[r²SCAN] tetragonal Sn4AuPt3Ca2 (space group P-4m2): quadrupole coupling size (Au) = 34.3 MHz, highest NQR line (Au) = 17.1 MHz
[r2SCAN+rVV10] monoclinic Au2Rb2Se3 (space group C2/c): quadrupole coupling size (Au) = 667 MHz, highest NQR line (Au) = 334 MHz
[r²SCAN] triclinic RbHgHF6 (space group P-1): quadrupole coupling size (Hg) = 124 MHz, highest NQR line (Hg) = 62.9 MHz, field gradient Vzz (H) = 0.63 ×10²¹ V/m², highest NQR line (H) = 0.033 MHz
[r²SCAN] tetragonal Os2YbLaSi2 (space group P4mm): quadrupole coupling size (Os) = 465 MHz, highest NQR line (Os) = 234 MHz
[r2SCAN+rVV10] monoclinic C10H8HgI2N2S2 (space group C2/c): quadrupole coupling size (Hg) = 252 MHz, highest NQR line (Hg) = 126 MHz
[r²SCAN] BaAu2Al2 (space group I4/mmm): quadrupole coupling size (Au) = 151 MHz, highest NQR line (Au) = 75.7 MHz
[r2SCAN+rVV10] tetragonal Au4BaSb4 (space group P4_2/n): quadrupole coupling size (Au) = 332 MHz, highest NQR line (Au) = 187 MHz
[r²SCAN] tetragonal Pt4V (space group I4/m): quadrupole coupling size (V) = 0.162 MHz, field gradient Vzz (Pt) = -4.70 ×10²¹ V/m², field gradient's asymmetry (Pt) = 0.90
[r²SCAN] monoclinic NiSr4Ba (space group C2/c): quadrupole coupling size (Ni) = 3.54 MHz, highest NQR line (Ni) = 1.78 MHz
[r²SCAN] La4RhAgAu2 (space group R-3m): quadrupole coupling size (Au) = 58.3 MHz, highest NQR line (Au) = 29.2 MHz
[r²SCAN] orthorhombic PdMgSr6 (space group Amm2): quadrupole coupling size (Pd) = 76.7 MHz, highest NQR line (Pd) = 23.0 MHz
[r²SCAN] tetragonal PtOsZr2Sb2 (space group I-42d): quadrupole coupling size (Os) = 23.0 MHz, highest NQR line (Os) = 11.5 MHz
[r²SCAN] orthorhombic AuLa4LiO8 (space group Cmmm): quadrupole coupling size (Au) = 313 MHz, highest NQR line (Au) = 157 MHz
[r²SCAN] tetragonal AgIrSr2C (space group P4/mmm): quadrupole coupling size (Ir) = 1771 MHz, highest NQR line (Ir) = 886 MHz
[r²SCAN] monoclinic Sn6AuPd (space group C2/m): quadrupole coupling size (Au) = 74.8 MHz, highest NQR line (Au) = 37.5 MHz
[r2SCAN+U+rVV10] Cu2AuBr8 (space group C2/m): quadrupole coupling size (Au) = 81.6 MHz, highest NQR line (Au) = 40.8 MHz
[r²SCAN] monoclinic Sn3Au2Ca2 (space group C2/m): quadrupole coupling size (Au) = 26.7 MHz, highest NQR line (Au) = 15.3 MHz
[r²SCAN] orthorhombic Ga4AuIrY2 (space group Amm2): quadrupole coupling size (Au) = 200 MHz, highest NQR line (Au) = 102 MHz
[r²SCAN] rhombohedral Zn3Ca3Ba (space group R-3m): quadrupole coupling size (Ca) = 1.43 MHz, highest NQR line (Ca) = 0.291 MHz, field gradient Vzz (Zn) = 1.87 ×10²¹ V/m², field gradient's asymmetry (Zn) = 0.96, quadrupole coupling size (Zn) = 5.53 MHz, highest NQR line (Zn) = 1.47 MHz
[r²SCAN] orthorhombic IrRhNiTa (space group Pmmm): quadrupole coupling size (Ir) = 240 MHz, highest NQR line (Ir) = 123 MHz
[r2SCAN+U+rVV10] trigonal IrMnBr6 (space group P-31m): quadrupole coupling size (Ir) = 184 MHz, highest NQR line (Ir) = 92.1 MHz
[r²SCAN] Ba2Ir2In (space group C2/c): quadrupole coupling size (Ir) = 208 MHz, highest NQR line (Ir) = 111 MHz
[r²SCAN] tetragonal IrCa2 (space group I4/mcm): quadrupole coupling size (Ir) = 559 MHz, highest NQR line (Ir) = 279 MHz
[r²SCAN] tetragonal Ga2Ir2Na (space group P4/mbm): quadrupole coupling size (Ir) = 730 MHz, highest NQR line (Ir) = 378 MHz